Computed values

GGA-PBEsol gives Cu_5/SiO₂(101) (α-cristobalite, 2.4 OSiMe3 nm⁻², 2.4 OH nm⁻²) (lowest-energy geometry found, no chemical reaction with the support) (remark: the same calculation in r2SCAN+rVV10 missed its lab check; may include a change of the surface itself; an atom lies within the surface) an energy per atom relative to the bulk metal of 1.82 eV, a binding energy per atom against free atoms (positive if bound) of 2.26 eV and an energy to split into adsorbed clusters of 3 and 2 atoms of 1.65 eV.
optB88-vdW on rev-vdW-DF2 geometries predicts that an ordered monolayer of the thiol C6H6S (R-SH → RS* + ½ H2, R = phenyl) on pristine TiN(100) (Γ = 4.48 molecules nm⁻², 2/cell) (remark: not checked against measurements; noisy by about 0.05 eV) has a work function of the uncoated surface of 3.19 eV.
RPBE + a Boltzmann size-effect model predicts that Heusler Cu₂ZrAl (monocrystalline, zero surface specularity, mean over crystallographic orientations) (remark: not checked against measurements; its bulk resistivity comes from a calculation that missed its lab check) has a thin-film resistivity at 295 K (5 nm thick) of 30.0 μΩ cm, a thin-film resistivity at 295 K (10 nm thick) of 23.7 μΩ cm, a thin-film resistivity at 295 K (20 nm thick) of 20.5 μΩ cm and a thin-film resistivity at 295 K (50 nm thick) of 18.7 μΩ cm.
HSE06 (partly with r2SCAN force constants) + T-matrix and Boltzmann transport predicts that a substitutional molybdenum impurity (Mo_C) in cubic diamond (carbon) (defect charge -1, spin moment 1 μ_B, 1×10²⁰ defects per cm³, 300 K, BTE-RTA, phonon-electron scattering not included) (remark: the same calculation in r2SCAN missed its lab check on dopants that give free carriers; leaves out scattering by the defect's spin or reorientation; rough, as its electronic state depends on the k-points; the force constants are rough) has a phonon frequency (below which 50% of the heat is carried) of 10 THz and a phonon mean free path (below which 50% of the heat is carried) of 180 nm.
PBE0-D3(BJ)//ωB97X-D3(BJ) gives the gas-phase dissociative electron attachment e⁻ + Ru(allyl)Br → Ru(allyl) + Br⁻ (remark: not checked against measurements) a thermochemical threshold energy at 0 K of 0.43 eV.
PBEsol ΔSCF on HSE06 geometries predicts that an O atom (bonded to 1 Si at 1.62 Å and 1 Sn at 1.95 Å with an angle of 131°; 0.6 Å into the amorphous SiO2 from the interface) in a stack of amorphous SiO2 on rutile SnO2(101) (remark: atoms' shifts narrowly missed their lab check; one small model of the interface; includes this model's interface dipole) has a core-level O 1s binding-energy shift (relative to the mean line inside the rutile SnO2) of -0.21 eV, an initial-state part of the O 1s shift (relative to the mean line inside the rutile SnO2) of -1.03 eV and a final-state (screening) part of the O 1s shift (relative to the mean line inside the rutile SnO2) of 0.82 eV.
ωB97M-V/SMD//B3LYP-D4 predicts that H₂O₂ oxidation of the Si–H bond of the Si model cluster Si(SiH₃)₃–H in water (multistep oxidation in 1 M etchant with 3 extra explicit solvent waters) (remark: this method missed its lab check) has a Gibbs energy of the reactant complex relative to the separated reactants (25 °C) of 28.2 kJ/mol, a Gibbs energy of the first transition state relative to the separated reactants (Si-O forms and 2 H transfers, 25 °C) of 115.3 kJ/mol, a Gibbs energy of the intermediate relative to the separated reactants (adduct, 25 °C) of 113.8 kJ/mol, a Gibbs energy of the second transition state relative to the separated reactants (H-O forms, Si-H breaks and O-O breaks, 25 °C) of 152.0 kJ/mol and a Gibbs energy of the product complex relative to the separated reactants (25 °C) of -376.8 kJ/mol.
RPBE-D3//r2SCAN+rVV10 predicts that the WCl₅/β-Si₃N₄(0001) adsorption system with site densities of 6.0 per nm² for OH and 6.0 per nm² for NH (associative (non-dissociative) adsorption at 0.67 nm⁻²) (remark: not checked against measurements; the surface is metastable, as it has a lower form; a bond of the surface opens) has an adsorption energy (negative if bound) of -1.38 eV.
ωB97X-D3(BJ) gives the gas-phase protolysis Mo(CH2CHCH2)Cp(CO)2 + HCl → Mo(CH2CHCH2)Cl(CO)2 + CpH a Mo-C distance (reacting bond in the first reactant) of 2.29 Å, a Mo-C Mayer bond order (reacting bond in the first reactant) of 1.94, a Hirshfeld charge on the Mo in the first reactant of 0.38 e, a H-Cl distance (reacting bond in the second reactant) of 1.28 Å and a H-Cl Mayer bond order (reacting bond in the second reactant) of 0.99.
r2SCAN+rVV10 gives wurtzite GaN co-doped with Zn (33.3% of cation sites) and Ta (16.7% of cation sites) (zero stress, single Ga₂₄Zn₁₆Ta₈N₄₈ SQS, homogeneous polarization switching via the nonpolar h-BN-like phase) a volume per cation site (at the transition state) of 23.15 Å³, a c/a ratio (at the transition state) of 1.384 and a theoretical band gap (at the transition state) of 1.92 eV.
PBEsol ΔSCF on r2SCAN geometries predicts that a magnesium dopant on a zirconium site (Mg_Zr) in monoclinic zirconium oxide [P2₁/c] (charge -2, atom: Zr with 7 O at 1.98 to 2.33 Å, 3.8 Å from the defect) (remark: such values missed their lab check, which had only other elements) has a core-level Zr 3d binding-energy shift (relative to the perfect crystal) of -0.48 eV.
LAK on r2SCAN geometries gives an O atom (bonded to 1 Ga and 3 Zn at 1.93 to 2.02 Å) in amorphous InGaZnO4 of low density (5.53 g/cm³) (defect-free, quenched sample 7) (remark: such values missed their lab check; a learned potential made the glass) a quadrupole coupling C_Q of ¹⁷O of 2.07 MHz.